Simulation summary

amorphous-phase LaAlO3, one Ne atom, site of lowest insertion energy in one supercell, nearest atom of the unperturbed glass 2.5 Å from its center, tightest contact Ne–O 2.64 Å, thermal motion neglected / r²SCAN+rVV10 (remark: a learned potential made the glass; a structure isn't fully relaxed; a lower site may be missing) / q_Bader(Ne) -0.05 e / displacement of the most displaced atom of the amorphous host 0.21 angstrom / glass deformation energy E_def 0.07 eV
amorphous-phase Ta2O5, one Ne atom, site of lowest insertion energy in one supercell, nearest atom of the unperturbed glass 2.82 Å from its center, tightest contact Ne–O 2.83 Å, thermal motion neglected / r²SCAN+rVV10 (remark: a learned potential made the glass) / q_Bader(Ne) -0.02 e / displacement of the most displaced atom of the amorphous host 0.05 angstrom / glass deformation energy E_def 0.00 eV